Simulation summary

La6CoRh2Pd [R3] was studied in r2SCAN meta-GGA, where its absorption cross section per unit volume of a small sphere in water from 400 to 700 nm equals 16 μm²/μm³ and its absorption cross section per unit volume of a small sphere in water from 700 to 1350 nm equals 5.4 μm²/μm³.
Within r2SCAN meta-GGA, MgPd4Ag3 [I4/mmm] is found to have a compression modulus of 131 GPa.